compound  space group  theory  result
Cs4AgSb2Cl12  R-3m  r2SCAN+rVV10  unscreened intraband plasma energy 1.10 eV; lowest principal unscreened plasma frequency 0.60 eV; lowest plasmon energy ħω_pl 1.01 eV; photon-energy span of the clear window above the plasmon 2.13 eV; αs (opaque sample) 86 %; luminous transmittance T_lum for a 10 nm thin film 97 %
ZnGa2  I4/mmm  r2SCAN  unscreened intraband plasma energy 12.05 eV; lowest principal unscreened plasma frequency 11.63 eV; lowest plasmon energy ħω_pl 13.56 eV; localised surface plasmon Q factor (−ε1/ε2) for 633 nm light 3.0; αs (opaque sample) 8 %; luminous transmittance T_lum for a 10 nm thin film 9 %
Pt3AuB  C2/m, No. 12  r2SCAN  unscreened intraband plasma energy 6.05 eV; lowest principal unscreened plasma frequency 5.33 eV; lowest plasmon energy ħω_pl 21.96 eV; localised surface plasmon Q factor (−ε1/ε2) for 633 nm light 0.54; αs (opaque sample) 33 %; luminous transmittance T_lum for a 10 nm thin film 29 %
Sr2Au3Zn6  P-62m, No. 189  r2SCAN  unscreened intraband plasma energy 4.83 eV; lowest principal unscreened plasma frequency 4.40 eV; lowest plasmon energy ħω_pl 8.95 eV; localised surface plasmon Q factor (−ε1/ε2) for 633 nm light 1.0; αs (opaque sample) 25 %; luminous transmittance T_lum for a 10 nm thin film 28 %
Ba2RhO4  I4/mmm  r2SCAN  unscreened intraband plasma energy 2.60 eV; lowest principal unscreened plasma frequency 0.26 eV; lowest plasmon energy ħω_pl 1.15 eV; photon-energy span of the clear window above the plasmon 0.15 eV; αs (opaque sample) 73 %; luminous transmittance T_lum for a 10 nm thin film 73 %
LaPd3Zn2  P6/mmm  r2SCAN  unscreened intraband plasma energy 4.69 eV; lowest principal unscreened plasma frequency 3.59 eV; lowest plasmon energy ħω_pl 8.22 eV; localised surface plasmon Q factor (−ε1/ε2) for 633 nm light 0.26; αs (opaque sample) 37 %; luminous transmittance T_lum for a 10 nm thin film 28 %
Zr2CuAl8  P4/mmm  r2SCAN  unscreened intraband plasma energy 4.47 eV; lowest principal unscreened plasma frequency 4.27 eV; lowest plasmon energy ħω_pl 16.36 eV; localised surface plasmon Q factor (−ε1/ε2) for 633 nm light 0.13; αs (opaque sample) 38 %; luminous transmittance T_lum for a 10 nm thin film 25 %
Sc4Ag2ZnIn  R-3m, No. 166  r2SCAN  unscreened intraband plasma energy 3.89 eV; lowest plasmon energy ħω_pl 12.24 eV; αs (opaque sample) 49 %; luminous transmittance T_lum for a 10 nm thin film 35 %; width of the hyperbolic region 0.00 eV; average imaginary part of the interband relative permittivity (800–2500 nm) 13
HfZrSi2  P21/m, No. 11  r2SCAN  unscreened intraband plasma energy 2.93 eV; lowest plasmon energy ħω_pl 18.47 eV; αs (opaque sample) 45 %; luminous transmittance T_lum for a 10 nm thin film 27 %; width of the hyperbolic region 0.00 eV; average imaginary part of the interband relative permittivity (800–2500 nm) 40
Ti2Ir2Cu2GaAl  P-4m2, No. 115  r2SCAN  unscreened intraband plasma energy 3.82 eV; lowest plasmon energy ħω_pl 16.34 eV; αs (opaque sample) 50 %; luminous transmittance T_lum for a 10 nm thin film 22 %; width of the hyperbolic region 0.00 eV; average imaginary part of the interband relative permittivity (800–2500 nm) 12
EuPuF6  R-3m, No. 166  r2SCAN+U  unscreened intraband plasma energy 0.50 eV; lowest plasmon energy ħω_pl 0.37 eV; interband transition threshold 9.48 eV; photon-energy span of the clear window above the plasmon 9.11 eV; αs (opaque sample) 97 %; luminous transmittance T_lum for a 10 nm thin film 97 %
Sc3Ir5B2  P4/mbm, No. 127  r2SCAN  unscreened intraband plasma energy 1.85 eV; lowest principal unscreened plasma frequency 1.69 eV; lowest plasmon energy ħω_pl 15.23 eV; αs (opaque sample) 46 %; luminous transmittance T_lum for a 10 nm thin film 22 %; width of the hyperbolic region 0.00 eV
Na4PaO5  I4/m  r2SCAN  unscreened intraband plasma energy 1.09 eV; lowest plasmon energy ħω_pl 10.67 eV; αs (opaque sample) 87 %; luminous transmittance T_lum for a 10 nm thin film 78 %; width of the hyperbolic region 0.00 eV; average imaginary part of the interband relative permittivity (800–2500 nm) 1.6
Pd2ZnAl8  C2/m, No. 12  r2SCAN  unscreened intraband plasma energy 5.20 eV; lowest principal unscreened plasma frequency 4.69 eV; lowest plasmon energy ħω_pl 16.65 eV; localised surface plasmon Q factor (−ε1/ε2) for 633 nm light 0.22; αs (opaque sample) 31 %; luminous transmittance T_lum for a 10 nm thin film 10 %
Zr2Pd2Au  Cmcm, No. 63  r2SCAN  unscreened intraband plasma energy 3.38 eV; lowest principal unscreened plasma frequency 3.31 eV; lowest plasmon energy ħω_pl 11.86 eV; αs (opaque sample) 49 %; luminous transmittance T_lum for a 10 nm thin film 33 %; width of the hyperbolic region 0.00 eV
Zr2TiNi2  Immm, No. 71  r2SCAN  unscreened intraband plasma energy 3.65 eV; lowest principal unscreened plasma frequency 3.34 eV; lowest plasmon energy ħω_pl 15.76 eV; localised surface plasmon Q factor (−ε1/ε2) for 633 nm light 0.41; αs (opaque sample) 37 %; luminous transmittance T_lum for a 10 nm thin film 25 %